## trigonal PbLa₂Br₂ (P3̄m1)
DFT (r2SCAN) results
r²SCAN energy gap without spin-orbit interaction: 0.45 eV

## monoclinic C₁₀H₆Ag₂N₁₀O₆ (C2/c)
DFT (r2SCAN) results
r²SCAN energy gap without spin-orbit interaction: 0.84 eV